Computed values

At the r²SCAN level, intermetallic Sc3RuIn3Sn2 in P-62m, no. 189 shows a main component Vzz of the EFG tensor at Sc of -2.07 ×10²¹ V/m², a Sc-site field-gradient asymmetry parameter of 0.35, a magnitude of CQ(Sc) of 11.0 MHz, a highest Sc NQR frequency of 2.33 MHz, a main component Vzz of the EFG tensor at Ru of 3.98 ×10²¹ V/m² and a Ru-site field-gradient asymmetry parameter of 0.00.
At the r²SCAN + spin-orbit coupling level, C5H11Cl2NO2PtS in P1 shows a bandgap (r2SCAN, SOC included) of 3.13 eV.